Simulation summary

When Au2 Zr3 (space group #139) is calculated with PET-MAD-S 1.6 (machine-learned potential), the frequency of the lowest Γ-point optical mode (negative values denote imaginary frequencies) is 77.79 cm⁻¹.
We ran r2SCAN on Au4 Ga3 Zr2 (space group #12) and found that its calculated density is 11.92 g/cm³, its mean NN distance is 2.660 Å, its length of lattice vector a is 7.512 Å, its cell parameter along the b axis is 4.338 Å, its c is 10.39 Å and its interaxial angle β in the conventional cell is 104.0 degrees.
We ran HSEsol on L21 Ni₂CuSn (applied [110]–[001] shear of +3%) and found that its density of electronic states g(E) within roughly 0.2 eV on either side of the Fermi level is 0.356 states/eV per atom, its mean Fermi velocity ⟨vF⟩ is 9.258 10⁵ m/s, its E(ε) − E(0) is 3.782 meV atom⁻¹ and its stress in shear is 3.218 GPa.
When Ba1 O8 Pt4 (space group #166) is calculated with SevenNet-l3i5 (machine-learned potential), the cell volume per atom is 17 Å³/atom.
When Al1 As1 S2 (space group #13) (under 6 GPa pressure) is calculated with r2SCAN, the cell volume per atom is 18 Å³/atom.
We ran HSE06 on a sheet of Mo1 S3 Se1 W1 and found that its frequency of the lowest Γ-point optical mode (negative values denote imaginary frequencies) is 130.5 cm⁻¹.
When N8 Nb5 Ta3 (space group #187) (ordering with P6̄m2 symmetry, 6% of pairs unlike) is calculated with r2SCAN, the density of electronic states g(E) within roughly 0.4 eV on either side of the Fermi level is 0.100 states/eV per atom and the ΔE vs. P3m1 order is 0.732 meV atom⁻¹.
We ran HSE06 on Ba4Ta2O9 (space group P63/m) (-1.2% uniaxial strain along [1-100]) and found that its calculated smallest direct gap is 5.632 eV, its E(ε) − E(0) is 0.975 meV atom⁻¹ and its uniaxial stress (tension positive) is -1.268 GPa.
We ran LAK on Al1 La2 O6 V1 (space group #123) and found that its density of electronic states g(E) within roughly 0.2 eV on either side of the Fermi level is 0.121 states/eV per atom, its spin polarization near the Fermi level is 100 % and its largest local magnetic moment (spin contribution) is 1.756 Bohr magnetons.
When Ge2 N3 P1 (space group #4) is calculated with GW (G0W0@HSE06), the calculated Eg is 2.0 eV.
We ran PBEsol on Cu1 In2 Ni3 (space group #156) (constrained to the Au₃CuIn₂ lattice) (remark: doubtful: a control may not isolate what it is meant to, or may not be quite as described) and found that its mean distance d_avg of the 12 nearest atoms from the Ni site is 2.852 Å.
We ran PBEsol on Ba2Ag2HfSe4S (space group Cm) and found that its mean distance d_avg of the 6 nearest atoms from the Hf site is 2.649 Å.
We ran PBEsol on Co2 Pt1 (space group #63) (up-down-up-down spin configuration) and found that its net magnetization is 0.0 μ_B/atom.
When Bi2 U1 Y1 (space group #123) is calculated with PBEsol, the compression modulus is 64 GPa.
When Ac1 Bi1 K2 Te4 (space group #10) is calculated with B3LYP, the calculated smallest direct gap is 2.587 eV.
We ran MS1 on Mo1 Nb2 P5 Ta2 (space group #187) (ordering with P6̄m2 symmetry, 20% of pairs unlike) and found that its density of electronic states g(E) within roughly 0.4 eV on either side of the Fermi level is 0.286 states/eV per atom.
When In2Al4As5Bi (space group P3m1) (-2.25% biaxial strain in the (0001) plane, other dimensions held) is calculated with r2SCANh, the calculated smallest direct gap is 0.832 eV.
When Ge1 Se2 Sn1 (space group #11) is calculated with r2SCAN+rVV10, the calculated density is 5.685 g/cm³ and the mean NN distance is 2.621 Å.
We ran HSE06 on Co2 In2 Ni1 (space group #160) and found that its density of electronic states g(E) within roughly 0.2 eV on either side of the Fermi level is 0.305 states/eV per atom, its spin polarization near the Fermi level is -29.85 % and its largest local magnetic moment (spin contribution) is 1.974 Bohr magnetons.
We ran PBEsol+U on a sheet of Cl2 Zn1 (-0.75% equibiaxial in-plane strain) and found that its frequency of the lowest Γ-point optical mode (negative values denote imaginary frequencies) is 129.5 cm⁻¹.
When S1 Te1 V1 (space group #10) (magnetic moments reversed on every other (010) plane) is calculated with r2SCAN+D3(BJ), the cell volume per atom is 21 Å³/atom.
When a sheet of Se6 Sn2 Ti1 (+2% equibiaxial in-plane strain) is calculated with r2SCAN, the E_vac − E_CBM is 5.8 eV.
We ran PBEsol on Sr2Pt3LiSb4 (space group P-4m2) and found that its cell volume per atom is 23 Å³/atom.
When CaCoNiGe2 (space group I-4m2) (-3% biaxial strain in the (001) plane, other dimensions held) is calculated with HSEsol, the density of electronic states g(E) within roughly 0.2 eV on either side of the Fermi level is 0.347 states/eV per atom, the spin polarization near the Fermi level is 21.48 % and the largest local magnetic moment (spin contribution) is 1.215 Bohr magnetons.
We ran PBEsol+D3 on As1 S1 (space group #216) and found that its density of electronic states g(E) within roughly 0.2 eV on either side of the Fermi level is 0.616 states/eV per atom and its mean Fermi velocity ⟨vF⟩ is 7.055 10⁵ m/s.
When Ca3 Cr1 N3 (space group #63) (constrained to the Ca₃TiN₃ lattice) is calculated with r2SCAN, the net magnetization is 0.1 μ_B/atom.
When Co3 Ni1 Si4 Zr4 (space group #121) (+0.5% (001) biaxial strain) is calculated with SevenNet-0 (machine-learned potential), the cell volume per atom is 17 Å³/atom.
When Al1 Cu2 Ga4 In1 La2 (space group #25) (-1.5% (100) biaxial strain) is calculated with PBEsol, the density of electronic states g(E) within roughly 0.2 eV on either side of the Fermi level is 0.280 states/eV per atom, the E(ε) − E(0) is 4.938 meV atom⁻¹ and the mean in-plane stress σ∥ (positive = tensile) is -2.795 GPa.
When Ru1 V2 (space group #164) is calculated with LDA (remark: doubtful: it includes the strain energy of another functional's geometry), the formation energy is -0.2 eV per atom.
We ran HSE06 on L10 FePt (space group P4/mmm) (at 2 GPa) and found that its calculated Eg is 0.0 eV.
When Ga1 O3 Sc1 (space group #167) is calculated with r2SCAN, the harmonic mean of the directional hole effective masses is 1.192 m0.
We ran BEEF-vdW on NaPbCoH6 (space group F-43m) and found that its cell volume per atom is 11 Å³/atom.